{"compound": "ZnIn2SnAs4", "space_group": "#121", "method": "PBEsol0", "calculated smallest direct gap [eV]": 1.182}
{"compound": "PtAg3", "space_group": "#221", "method": "r2SCAN+SOC", "volume [Å³ per atom]": 16.6}
{"compound": "ZrIr7", "space_group": "#225", "method": "LAK", "volume [Å³ per atom]": 15.3}
{"compound": "NaLiZnS2", "space_group": "#156", "system": "+0.75% biaxial strain in the (0001) plane", "observed": "unstrained NaLiZnS2 (P-3m1): density 2.885 g/cm³ (calculated from X-ray cell)", "method": "HSE06 hybrid DFT", "lattice constant a [Å]": 3.987, "lattice constant c [Å]": 6.770, "density [g/cm³]": 2.841, "mean distance to the nearest neighbour [Å]": 2.455, "shortest distance from S to its first shell of neighbours [Å]": 2.316, "longest distance from S to its first shell of neighbours [Å]": 2.564}